Calculated properties

With r2SCAN+rVV10, we obtain for triclinic C10H12FeN6O2PdS4 in No. 2 a computed energy band gap of 0.29 eV.